Calculated properties

Q: What does LAK on r2SCAN geometries give for a Zn atom (bonded to 4 O; 3.78 Å from the defect) at an O vacancy holding one H (charge +1; as H on metal; the missing O was bonded to 2 In, 1 Ga and 1 Zn; nearest metals Zn at 2.0 Å, In at 2.2 Å, In at 2.3 Å, Ga at 2.5 Å and In at 3.3 Å) in amorphous indium gallium zinc oxide with an atomic ratio of In:Ga:Zn = 1:2:1 (remark: such values missed their lab check; a learned potential made the glass)?
A: The QCC C_Q for Zn-67 is 15.5 MHz.

Task: estimate the r2SCAN with semicore states result for a Zn atom (bonded to 5 O at 1.98 to 2.31 Å) in amorphous oxide of Ga and Zn in the atomic ratio 1:5 (melt-quench model no. 5, without defects) (remark: such values missed their lab check; a learned potential made the glass).
Answer: QCC C_Q for Zn-67 -13.1 MHz

Q: What does HSE06 on r2SCAN geometries give for a Zn atom (bonded to 5 O; 2.72 Å from the defect) at interstitial H (charge -1; as H on metal; nearest metals Zn at 1.7 Å, In at 1.9 Å, Zn at 2.7 Å, Zn at 2.8 Å and Zn at 3.0 Å) in amorphous oxide of In and Zn in the atomic ratio 1:5 (remark: such values missed their lab check; a learned potential made the glass; usually not the lowest form at this charge; includes a lasting rearrangement of the glass)?
A: The QCC C_Q for Zn-67 is 16.0 MHz.

Task: estimate the LAK on r2SCAN geometries result for a Zn atom (bonded to 4 O; 3.73 Å from the defect) at an O vacancy with one H 3.9 Å away (charge -1; as H on metal; the missing O was bonded to 2 Ga and 1 Zn; the metals nearest to the vacant site are Zn at 1.2 Å, Ga at 1.8 Å, Ga at 2.2 Å, Zn at 3.1 Å and Zn at 3.6 Å) in amorphous indium gallium zinc oxide with an atomic ratio of In:Ga:Zn = 1:3:2 (remark: such values missed their lab check; a learned potential made the glass; metals trap two of the electrons, and in HSE06 such forms are almost never as stable as charge +1; includes a lasting rearrangement of the glass; the sign means little, as η is near 1).
Answer: QCC C_Q for Zn-67 -22.7 MHz

Q: What does LAK on r2SCAN geometries give for a Zn atom (bonded to 4 O; 2.04 Å from the defect) at an O vacancy with one H 3.2 Å away (charge -1; as H on metal; the missing O was bonded to 4 Zn; the metals nearest to the vacant site are Zn at 1.5 Å, Zn at 1.6 Å, Zn at 2.0 Å, Zn at 2.7 Å and Zn at 3.2 Å) in amorphous In-Zn oxide (In:Zn = 1:3) (remark: such values missed their lab check; a learned potential made the glass; it may ionize in a larger cell; metals trap two of the electrons, and in HSE06 such forms are almost never as stable as charge +1; the sign means little, as η is near 1)?
A: The QCC C_Q for Zn-67 is 8.5 MHz.

Task: estimate the r2SCAN meta-GGA result for a Zn atom (bonded to 4 O; 3.24 Å from the defect) at interstitial H (charge -1; as H on metal; nearest metals Zn at 1.6 Å, Zn at 1.7 Å, Zn at 3.2 Å, Zn at 3.2 Å and Zn at 3.2 Å) in amorphous oxide of In and Zn in the atomic ratio 1:2 (remark: such values missed their lab check; a learned potential made the glass; usually not the lowest form at this charge).
Answer: QCC C_Q for Zn-67 29.5 MHz and EFG tensor asymmetry 0.23

Task: estimate the HSE06 on r2SCAN geometries result for a Zn atom (bonded to 4 O; 3.24 Å from the defect) at interstitial H (charge -1; as a hydroxyl; nearest metals Ga at 2.5 Å, Zn at 2.6 Å, Zn at 2.7 Å, Zn at 2.8 Å and Ga at 2.8 Å) in amorphous oxide of Ga and Zn in the atomic ratio 1:2 (remark: such values missed their lab check; a learned potential made the glass; metals trap two of the electrons, and in HSE06 such forms are almost never as stable as charge +1; the sign means little, as η is near 1).
Answer: QCC C_Q for Zn-67 -17.1 MHz

Q: What does HSE06 on r2SCAN geometries give for a Zn atom (with a share of the trapped electrons; neighbours O at 1.89, 1.95 and 2.11 Å; nearest metal Ga at 2.45 Å; 1.95 Å from the defect) at an O vacancy (charge 0; the missing O was bonded to 1 In, 1 Ga and 2 Zn; nearest metals Ga at 1.3 Å, Zn at 1.8 Å, Zn at 1.9 Å, In at 2.4 Å and In at 3.3 Å) in amorphous In-Ga-Zn oxide (In:Ga:Zn = 2:3:1) (remark: such values missed their lab check; a learned potential made the glass)?
A: The QCC C_Q for Zn-67 is 26.9 MHz and the EFG tensor asymmetry is 0.50.

Q: What does r2SCAN meta-GGA give for a Zn atom (bonded to 5 O; 3.71 Å from the defect) at an O vacancy (charge +2; the missing O was bonded to 3 In and 1 Ga; nearest metals Ga at 2.0 Å, In at 2.3 Å, In at 2.4 Å, In at 2.9 Å and In at 3.5 Å) in amorphous indium gallium zinc oxide with an atomic ratio of In:Ga:Zn = 10:1:1 (remark: such values missed their lab check; a learned potential made the glass; includes a lasting rearrangement of the glass)?
A: The QCC C_Q for Zn-67 is 13.8 MHz and the EFG tensor asymmetry is 0.19.

Q: What does r2SCAN meta-GGA give for a Zn atom (bonded to 4 O; 3.33 Å from the defect) at an O vacancy with one H 2.2 Å away (charge -1; as H on metal; the missing O was bonded to 2 In and 1 Zn; the metals nearest to the vacant site are Zn at 1.7 Å, In at 2.0 Å, In at 2.4 Å, Zn at 2.9 Å and Ga at 3.5 Å) in amorphous indium gallium zinc oxide with an atomic ratio of In:Ga:Zn = 2:1:2 (remark: such values missed their lab check; a learned potential made the glass; metals trap two of the electrons, and in HSE06 such forms are almost never as stable as charge +1)?
A: The QCC C_Q for Zn-67 is -13.4 MHz and the EFG tensor asymmetry is 0.31.

Q: What does r2SCAN meta-GGA give for a Zn atom (bonded to 5 O; 2.93 Å from the defect) at an O vacancy holding one H (charge -1; as H on metal; the missing O was bonded to 1 In, 1 Ga and 2 Zn; nearest metals In at 1.6 Å, Ga at 1.6 Å, Zn at 2.5 Å, Ga at 2.9 Å and Zn at 2.9 Å) in amorphous indium gallium zinc oxide with an atomic ratio of In:Ga:Zn = 1:1:2 (remark: such values missed their lab check; a learned potential made the glass; metals trap two of the electrons, and in HSE06 such forms are almost never as stable as charge +1)?
A: The QCC C_Q for Zn-67 is 14.8 MHz and the EFG tensor asymmetry is 0.84.

Task: estimate the HSE06 on r2SCAN geometries result for a Zn atom (bonded to 4 O and 1 H; to 4 O without the defect; 1.90 Å from the defect) at an O vacancy with one H 2.7 Å away (charge -1; as H on metal; the missing O was bonded to 1 In and 3 Zn; the metals nearest to the vacant site are In at 1.4 Å, Zn at 2.2 Å, Zn at 2.4 Å, Zn at 3.0 Å and In at 3.2 Å) in amorphous-phase InGaZnO4 (remark: such values missed their lab check; a learned potential made the glass; metals trap two of the electrons, and in HSE06 such forms are almost never as stable as charge +1; includes a lasting rearrangement of the glass).
Answer: QCC C_Q for Zn-67 -12.4 MHz

Task: estimate the r2SCAN with semicore states result for a Zn atom (bonded to 5 O at 1.99 to 2.25 Å) in amorphous In-Ga-Zn oxide (In:Ga:Zn = 1:1:4) (defect-free, quenched sample 6) (remark: such values missed their lab check; a learned potential made the glass).
Answer: QCC C_Q for Zn-67 -12.3 MHz

Q: What does LAK on r2SCAN geometries give for a Zn atom (bonded to 5 O at 2.02 to 2.18 Å) in amorphous Ga-Zn oxide (Ga:Zn = 1:1) (defect-free, quenched sample 8) (remark: such values missed their lab check; a learned potential made the glass)?
A: The QCC C_Q for Zn-67 is 15.3 MHz.

Task: estimate the r2SCAN with semicore states result for a Zn atom (bonded to 5 O at 1.99 to 2.20 Å) in amorphous oxide of In and Zn in the atomic ratio 2:1 (melt-quench model no. 7, without defects) (remark: such values missed their lab check; a learned potential made the glass).
Answer: QCC C_Q for Zn-67 -21.1 MHz

Q: What does HSE06 on r2SCAN geometries give for a Zn atom (bonded to 4 O; 3.80 Å from the defect) at an O vacancy holding one H (charge -1; as H on metal; the missing O was bonded to 3 Ga; nearest metals Ga at 1.8 Å, Ga at 1.8 Å, Ga at 2.5 Å, Ga at 3.4 Å and Ga at 3.7 Å) in amorphous oxide of Ga and Zn in the atomic ratio 5:1 (remark: such values missed their lab check; a learned potential made the glass; metals trap two of the electrons)?
A: The QCC C_Q for Zn-67 is 49.2 MHz.

Q: What does r2SCAN with semicore states give for a Zn atom (bonded to 4 O at 1.89 to 2.07 Å) in amorphous indium gallium zinc oxide with an atomic ratio of In:Ga:Zn = 5:1:6 (melt-quench model no. 7, without defects) (remark: such values missed their lab check; a learned potential made the glass)?
A: The QCC C_Q for Zn-67 is -18.1 MHz.

Task: estimate the r2SCAN meta-GGA result for a Zn atom (bonded to 4 O; to 5 O without the defect; 2.44 Å from the defect) at an O vacancy (charge 0; the missing O was bonded to 1 Ga and 3 Zn; nearest metals Ga at 1.6 Å, Zn at 1.7 Å, Zn at 1.9 Å, Zn at 2.4 Å and Zn at 3.4 Å) in amorphous indium gallium zinc oxide with an atomic ratio of In:Ga:Zn = 2:1:3 (remark: such values missed their lab check; a learned potential made the glass).
Answer: QCC C_Q for Zn-67 -19.2 MHz and EFG tensor asymmetry 0.73

Task: estimate the r2SCAN with semicore states result for a Zn atom (bonded to 4 O at 1.84 to 2.07 Å) in amorphous oxide of Ga and Zn in the atomic ratio 2:1 (melt-quench model no. 5, without defects) (remark: such values missed their lab check; a learned potential made the glass).
Answer: QCC C_Q for Zn-67 -30.4 MHz

Task: estimate the r2SCAN meta-GGA result for a Zn atom (neighbours O at 1.99, 2.07, 2.21 and 2.22 Å; H at 1.67 Å; nearest metal Zn at 3.06 Å; 1.67 Å from the defect) at an O vacancy holding one H (charge -1; as H on metal; the missing O was bonded to 2 In, 1 Ga and 1 Zn; nearest metals Ga at 1.8 Å, In at 2.1 Å, In at 2.2 Å, Zn at 2.2 Å and In at 3.5 Å) in amorphous In-Ga-Zn oxide (In:Ga:Zn = 5:1:3) (remark: such values missed their lab check; a learned potential made the glass; it may ionize in a larger cell; metals trap two of the electrons, and in HSE06 such forms are almost never as stable as charge +1; the sign means little, as η is near 1).
Answer: QCC C_Q for Zn-67 9.1 MHz and EFG tensor asymmetry 0.93

Task: estimate the HSE06 on r2SCAN geometries result for a Zn atom (bonded to 4 O; 2.99 Å from the defect) at an O vacancy holding two H (charge 0; as two H on metals; the missing O was bonded to 4 Zn; nearest metals Zn at 1.8 Å, Zn at 2.1 Å, Zn at 2.4 Å, Zn at 2.8 Å and Ga at 3.4 Å) in amorphous In-Ga-Zn oxide (In:Ga:Zn = 1:3:6) (remark: such values missed their lab check; a learned potential made the glass).
Answer: QCC C_Q for Zn-67 19.4 MHz

Task: estimate the r2SCAN meta-GGA result for a Zn atom (bonded to 4 O; 3.44 Å from the defect) at interstitial H (charge -1; as a hydroxyl; nearest metals Zn at 2.5 Å, Zn at 2.6 Å, Zn at 2.7 Å, In at 2.9 Å and Zn at 3.2 Å) in amorphous oxide of In and Zn in the atomic ratio 1:1 (remark: such values missed their lab check; a learned potential made the glass; it may ionize in a larger cell; metals trap two of the electrons, and in HSE06 such forms are almost never as stable as charge +1).
Answer: QCC C_Q for Zn-67 14.0 MHz and EFG tensor asymmetry 0.13

Q: What does LAK on r2SCAN geometries give for a Zn atom (bonded to 5 O at 1.96 to 2.20 Å) in amorphous indium gallium zinc oxide with an atomic ratio of In:Ga:Zn = 3:2:1 (melt-quench model no. 6, without defects) (remark: such values missed their lab check; a learned potential made the glass)?
A: The QCC C_Q for Zn-67 is 30.8 MHz.

Task: estimate the LAK on r2SCAN geometries result for a Zn atom (neighbours O at 1.87, 2.00, 2.04 and 2.15 Å; nearest metal In at 3.11 Å; 2.43 Å from the defect) at interstitial H (charge +1; as a hydroxyl; nearest metals Zn at 2.4 Å, Zn at 2.5 Å, In at 2.6 Å, Ga at 2.6 Å and Ga at 2.8 Å) in amorphous indium gallium zinc oxide with an atomic ratio of In:Ga:Zn = 4:1:1 (remark: such values missed their lab check; a learned potential made the glass).
Answer: QCC C_Q for Zn-67 -28.8 MHz and EFG tensor asymmetry 0.36

Task: estimate the HSE06 on r2SCAN geometries result for a Zn atom (bonded to 4 O; 2.58 Å from the defect) at interstitial H (charge -1; as a hydroxyl; nearest metals Ga at 2.3 Å, Zn at 2.6 Å, Ga at 2.6 Å, In at 2.8 Å and Zn at 2.9 Å) in amorphous In-Ga-Zn oxide (In:Ga:Zn = 1:4:1) (remark: such values missed their lab check; a learned potential made the glass; metals trap two of the electrons, and in HSE06 such forms are almost never as stable as charge +1; includes a lasting rearrangement of the glass).
Answer: QCC C_Q for Zn-67 -27.0 MHz